First-principles data

LAK on r2SCAN geometries gives an In atom (bonded to 5 O; to 6 O without the defect; 2.83 Å from the defect) at an O vacancy (charge 0; the missing O was bonded to 4 In; nearest metals In at 1.4 Å, In at 2.0 Å, In at 2.4 Å, In at 2.8 Å and Zn at 3.7 Å) in a-InZnO (In:Zn = 2:1) (remark: such values missed their lab check, which had only other elements; a learned potential made the glass) a ¹¹⁵In quadrupolar coupling constant C_Q of -79 MHz.
HSE gives a Si dangling bond (backed by two Si and one Ge, a model of the Pb1 centre) near the interface of SiO$_2$ on Si$_{0.5}$Ge$_{0.5}$(001) coherently strained to Si (1.0 Å into the Si0.5Ge0.5 from interface 1, total charge 0, reaction: Si• + HF → Si-F + H) (remark: one path at one site in one model; not checked against measurements) a ΔE$_{rxn}$ (separated reactants → separated products) of 0.60 eV.
HSE predicts that a Be substitutional on Si adjacent to interstitial O in 4H-silicon carbide (4H polytype, charge -1, spin 1/2, on the quasi-cubic site of Si, about Cs symmetry, nucleus: C with 1 O at 1.36 Å and 2 Si at 1.81 Å, with the most spin) has a smallest-magnitude principal component of the carbon-13 HFC tensor of 6.85 MHz, an intermediate-magnitude principal value of the ¹³C hyperfine tensor of 10.2 MHz, a ¹³C hyperfine principal value A$_{zz}$ (largest in magnitude) of 212 MHz and a core-polarization contribution to the ¹³C isotropic hyperfine coupling constant of -78.0 MHz.
ωB97M-V/C-PCM//B3LYP-D4 gives the cleavage of the V–O bond by HF in water for the VO(OH)$_2$-OVO(OH)$_2$ cluster model of V$_2$O$_5$ (3 added explicit waters, c(etchant) = 1 mol/L, via initial addition of the new group to the metal) (remark: this method missed its lab check; the change with temperature is unreliable; the metal has fewer neighbors than in many solids, so may react far more easily than its film; the metal may hold too few waters; ωB97M-V's barriers on metals are below measured ones; forms with a further bridge, which can be much lower, were left out) a log10(k$_{Eyring}$/s⁻¹) per bond at 80 °C with 1 mol/L etchant of 1.0.
r²SCAN predicts that an O atom (bonded to 4 In; 2.87 Å from the defect) at an O vacancy (charge 0; the missing O was bonded to 1 In and 2 Zn; nearest metals Zn at 1.6 Å, Zn at 1.6 Å, In at 1.8 Å, In at 3.1 Å and In at 3.6 Å) in a-InZnO (In:Zn = 5:1) (remark: not checked against measurements; a learned potential made the glass; with the core hole its sign may differ) has an initial-state contribution to the O 1s binding energy shift from the average over O atoms in the defect-free film of -0.11 eV and an initial-state chemical shift of the O 1s XPS binding energy from the same atom's defect-free value of 0.07 eV.
r2SCAN on r2SCAN+rVV10 geometries predicts that 2H-WSe$_2$ (space group P63/mmc) with Re replacing 2% of the W atoms (3.2×10²⁰ cm⁻³) (bulk, neutral dopants in a periodic supercell, pristine r2SCAN+rVV10 lattice constants, C2v site symmetry, SOC neglected) (remark: not checked against measurements) has a calculated undoped host band gap of 1.136 eV.
PBEsol on HSE06 geometries gives a Ca substitutional on Y adjacent to a Ge substitutional on Y in cubic yttrium oxide (#206) (charge +1, spin 1/2, on the Y site with 6 O at a mean 2.28 Å and the Y site with 6 O at a mean 2.28 Å, about C1 symmetry, nucleus: Y with 6 O at 2.20 to 2.46 Å, 2.23 Å from the atom with the most spin) (remark: the isotropic part lacks core polarization) an isotropic hyperfine constant a of yttrium-89 of 7.05 MHz and an anisotropic ⁸⁹Y hyperfine parameter b (A∥ = a + 2b) of 0.14 MHz.
transition-state theory on r2SCAN+rVV10 predicts that a single Bi adatom on Al(110) (remark: this method missed its lab check on barriers) has a surface-diffusion hop rate per path, second-lowest-barrier direction, 25 °C of 0.87 s⁻¹, a surface-diffusion hop rate per path, second-lowest-barrier direction, 100 °C of 220 s⁻¹, a surface-diffusion hop rate per path, second-lowest-barrier direction, 250 °C of 120000 s⁻¹ and a surface-diffusion hop rate per path, second-lowest-barrier direction, 400 °C of 4e+06 s⁻¹.
r²SCAN gives a Ga atom (bonded to 4 O; 3.38 Å from the defect) at an O vacancy (charge 0; the missing O was bonded to 1 In, 1 Ga and 1 Zn; nearest metals Ga at 1.7 Å, Zn at 1.7 Å, In at 2.2 Å, In at 3.0 Å and Zn at 3.3 Å) in a-InGaZnO (In:Ga:Zn = 2:1:3) (remark: not checked against measurements; a learned potential made the glass; with the core hole its sign may differ) an initial-state contribution to the Ga 1s binding energy shift from the average over Ga atoms in the defect-free film of -0.14 eV and an initial-state chemical shift of the Ga 1s XPS binding energy from the same atom's defect-free value of 0.07 eV.
r2SCAN + T-matrix and Boltzmann transport gives a N substitutional on O in corundum-type gallium oxide (defect charge +5, off-center N resembling an interstitial next to a vacancy, scattering by free carriers excluded, mean over crystal directions) (remark: this method missed its lab check on dopants that give free carriers; the defect's scattering is probably a little low) a number density of defects degrading the 300 K lattice thermal conductivity by 10% of 1.4e+19 cm^-3 and a number density of defects degrading the 300 K lattice thermal conductivity by 50% of 2.3e+20 cm^-3.
HSE gives a C substitutional on N adjacent to a Ga substitutional on Al in aluminum nitride (lowest-energy structure taken separately for each charge) (remark: not checked against measurements) a lowest principal value of the defect elastic dipole, q = -1, Fermi energy at the valence-band maximum (expansion positive) of 2.1 eV, an intermediate principal value of the elastic dipole tensor (positive = expansive) for charge state -1, Fermi level at the VBM of 12.1 eV and a largest principal elastic dipole component, q = -1, Fermi level referenced to and set at the VBM (positive sign for lattice dilation) of 12.1 eV.
r2SCAN+rVV10 predicts that CCTBA/clean Rh(111) (molecularly adsorbed at 1.01 per nm²) (remark: partly dissociated, with a bond stretched by over 18%; at best metastable, as a reacted form is lower in r2SCAN+rVV10) has a net atoms-in-molecules (Bader) charge on the adsorbate of -0.75 e and a change in surface work function due to the adsorbate of 0.15 eV.